Compound & Symmetry & Case & Method & Remark & Result \\
\hline
Ga$_4$Ti$_2$Y(101) slab & #139 & 4.2 Å thick film & r²SCAN & - & DOS within ~0.2 eV of E$_F$ 1.438 states/eV per atom \\
MoGe(001) slab & #198 & 7.4 Å thick film & GGA-PBEsol & - & DOS within ~0.2 eV of E$_F$ 0.695 states/eV per atom \\
Ta$_3$Hf(010) slab & #65 & 4.7 Å thick film & GGA-PBEsol & - & DOS within ~0.2 eV of E$_F$ 1.755 states/eV per atom \\
Fe & - & (111) thin film, around 10 Å in thickness & GGA-PBEsol & doubtful & DOS within ~0.2 eV of E$_F$ 1.658 states/eV per atom; spin polarization near the Fermi level 7.12 %; highest spin moment of any atom 1.390 μ_B \\
C54 TiGe$_2$(010) slab & - & 6.5 Å thick film & r²SCAN & - & DOS within ~0.2 eV of E$_F$ 0.461 states/eV per atom \\
orthorhombic PtSi(100) slab & #62 & 11.1 Å thick film & GGA-PBEsol & - & DOS within ~0.2 eV of E$_F$ 0.277 states/eV per atom \\
AlSb & #166 & - & r2SCAN+D4 & - & DOS within ~0.2 eV of E$_F$ 0.433 states/eV per atom; average electron speed at the Fermi level 10.91 10⁵ m/s \\
Co$_2$CaP$_2$(100) slab & #139 & 5.8 Å thick film & revPBE & - & DOS within ~0.2 eV of E$_F$ 0.519 states/eV per atom; highest spin moment of any atom 0.002 μ_B \\
BaFe2S4 & I4/m & (100) surface, 7.3 Å film & r2SCAN+rVV10 & doubtful & DOS within ~0.2 eV of E$_F$ 0.947 states/eV per atom \\
Ni$_3$Pt$_2$(100) slab & #12 & 3.7 Å thick film & GGA-PBE & doubtful & DOS within ~0.2 eV of E$_F$ 1.770 states/eV per atom \\
PdPtTe2 & P-3m1 & (11-20) surface, 8.4 Å film & GGA-PBE & - & DOS within ~0.2 eV of E$_F$ 0.475 states/eV per atom \\
CdSnSb2 & R3m & - & GGA-PBE & - & DOS within ~0.2 eV of E$_F$ 0.239 states/eV per atom; average electron speed at the Fermi level 4.314 10⁵ m/s \\
Ir(110) slab & - & 8.2 Å thick film & DFT-LDA & - & DOS within ~0.2 eV of E$_F$ 1.258 states/eV per atom \\
ScBaGeSi(010) slab & #38 & 8.5 Å thick film & GGA-PBE & - & DOS within ~0.2 eV of E$_F$ 0.942 states/eV per atom \\
Au(111) slab & - & 9.4 Å thick film & GGA-PBEsol & - & DOS within ~0.2 eV of E$_F$ 0.306 states/eV per atom \\
TaSiC$_2$(11$\bar{2}$0) slab & #160 & 4.8 Å thick film & optB88-vdW & - & DOS within ~0.2 eV of E$_F$ 0.275 states/eV per atom \\
FeAgAs & #129 & - & GGA-PBEsol & doubtful & DOS within ~0.2 eV of E$_F$ 0.444 states/eV per atom \\
RuMgN$_2$(11$\bar{2}$0) slab & #160 & 4.9 Å thick film & GGA-PBEsol & - & DOS within ~0.2 eV of E$_F$ 0.764 states/eV per atom \\
β-SrSi2 & I41/amd & - & r²SCAN & - & DOS within ~0.2 eV of E$_F$ 0.284 states/eV per atom \\
Ni$_2$PtFe & #47 & - & GGA-PBE & - & DOS within ~0.2 eV of E$_F$ 1.068 states/eV per atom; average electron speed at the Fermi level 2.599 10⁵ m/s; spin polarization near the Fermi level -60.51 %; isotropic shear modulus μ (Hill approximation) 75.81 GPa; modulus of elasticity (Hill average) 202.0 GPa; highest spin moment of any atom 2.906 μ_B \\
Ac & - & (110) thin film, around 10 angstroms thick, outermost actinium swapped out for lead & GGA-PBEsol & doubtful & DOS within ~0.2 eV of E$_F$ 1.359 states/eV per atom \\
GeBi$_2$S$_2$Te$_2$(10$\bar{1}$1) slab & #166 & 3.5 Å thick film & r²SCAN & - & DOS within ~0.2 eV of E$_F$ 0.277 states/eV per atom \\
TiHfSe$_4$ & #12 & two-dimensional structure, 1L nanosheet & PBE+D3(BJ) & doubtful & DOS within ~0.2 eV of E$_F$ 0.173 states/eV per atom \\
Sn$_4$As$_3$(10$\bar{1}$1) slab & #166 & 3.5 Å thick film & GGA-PBE & doubtful & DOS within ~0.2 eV of E$_F$ 0.394 states/eV per atom \\
Ni2GeSi & Pmc21 & - & GGA-PBE & - & DOS within ~0.2 eV of E$_F$ 0.306 states/eV per atom \\
NiCoFe$_2$(110) slab & #47 & 8.2 Å thick film & GGA-PBE & - & DOS within ~0.2 eV of E$_F$ 1.167 states/eV per atom; spin polarization near the Fermi level -71.81 %; highest spin moment of any atom 2.809 μ_B \\
MnP-type PdSi & Pnma & (010) surface, 5.2 Å film & revPBE & - & DOS within ~0.2 eV of E$_F$ 0.406 states/eV per atom \\
WTi$_2$Si$_6$ & - & (100) thin film, ~8 Å thick ({001} of the parent tetragonal lattice), outermost Si replaced by Ge & GGA-PBEsol & - & DOS within ~0.2 eV of E$_F$ 0.544 states/eV per atom \\
Ti2HfCN2 & I4/mmm & (110) surface, 8.8 Å film & r²SCAN & - & DOS within ~0.2 eV of E$_F$ 0.288 states/eV per atom \\
In$_3$Ag$_2$ & #164 & - & GGA-PBE & - & DOS within ~0.2 eV of E$_F$ 0.407 states/eV per atom \\
CdAg$_2$Li(110) slab & #123 & 6.8 Å thick film & PBE+D3(BJ) & - & DOS within ~0.2 eV of E$_F$ 0.372 states/eV per atom \\
VTaH(010) slab & #8 & 8.0 Å thick film & WC & - & DOS within ~0.2 eV of E$_F$ 0.820 states/eV per atom \\